First-principles data

With r²SCAN, we obtain for GeMgO6Te (space group P321, trigonal) a density of 5.65 g/cm³ and a cohesive energy of 4.56 eV/atom.
Calculations on the W-Pd compound WPd7 (space group I4/mmm, tetragonal) with GGA-PBEsol yield a bulk modulus of 223 GPa.